First-principles data

We ran hybrid DFT (HSE06) on a dangling bond on an N atom bonded to three Ga, near the Al<sub>2</sub>SiO<sub>5</sub>–GaN(0001) interface (1.1 Å into the GaN from interface 2, the N face, (000-1), of GaN against Al2SiO5, total charge +1, reaction: among the atoms of N-H + H on an anion, a step that breaks N-H, Al-O, O-H, O-Al, Al-O and Al-O and forms N-H, Al-O, O-Al, Al-O, O-Al and O-H) (remark: one path at one site in one model; an end point may not be fully relaxed; not checked against measurements) and found that its energy of the final state relative to the neutral dangling bond alone, H2 in the gas and a hole at the valence edge of GaN is -5.43 eV.